amorphous indium gallium zinc oxide with an atomic ratio of In:Ga:Zn = 4:1:1, In atom (with a share of the trapped electrons; neighbours O at 2.10, 2.18, 2.21 and 2.39 Å; nearest metal In at 2.92 Å; 1.88 Å from the defect) at an O vacancy (charge 0; the missing O was bonded to 4 In; nearest metals In at 1.9 Å, In at 2.2 Å, In at 2.3 Å, In at 2.7 Å and In at 3.9 Å) / r2SCAN (remark: not checked against measurements; a learned potential made the glass; with the core hole its sign may differ) / In 1s binding energy shift without final-state effects, relative to the In average in the defect-free film: 0.47 eV / initial-state In 1s core-level shift (CLS) from the same atom's binding energy in the pristine structure: 0.24 eV
amorphous oxide of In and Ga in the atomic ratio 2:1, In atom (bonded to 6 O; 2.73 Å from the defect) at interstitial H (charge -1; as a hydroxyl; nearest metals In at 2.5 Å, In at 2.6 Å, In at 2.7 Å, Ga at 2.8 Å and Ga at 3.1 Å) / r2SCAN (remark: not checked against measurements; a learned potential made the glass; metals trap two of the electrons, and in HSE06 such forms are almost never as stable as charge +1; includes a lasting rearrangement of the glass; without the cell's charged background, about 0.2 eV higher per unit of positive charge; with the core hole its sign may differ) / In 1s binding energy shift without final-state effects, relative to the In average in the defect-free film: -0.10 eV / initial-state In 1s core-level shift (CLS) from the same atom's binding energy in the pristine structure: 0.10 eV
amorphous indium gallium zinc oxide with an atomic ratio of In:Ga:Zn = 10:1:1, In atom (bonded to 5 O; 2.45 Å from the defect) at an O vacancy (charge +2; the missing O was bonded to 4 In; nearest metals In at 2.1 Å, In at 2.2 Å, In at 2.5 Å, In at 2.7 Å and In at 3.0 Å) / r2SCAN (remark: not checked against measurements; a learned potential made the glass; includes a lasting rearrangement of the glass; without the cell's charged background, about 0.2 eV higher per unit of positive charge; with the core hole its sign may differ) / In 1s binding energy shift without final-state effects, relative to the In average in the defect-free film: 0.05 eV / initial-state In 1s core-level shift (CLS) from the same atom's binding energy in the pristine structure: 0.07 eV